The reaction Sn* + 4 F* + SiCl4(g) → Sn vacancy + SnF3Cl(g) + SiFCl3(g) at a top Sn atom (originally bonded to 6 F) on (001) facet of SnF₄ (surface area of 1.65 nm² per cell) was studied in r²SCAN+rVV10 (remark: this method missed its lab check on which materials etch), where its overall reaction energy per atom removed equals 3.60 eV.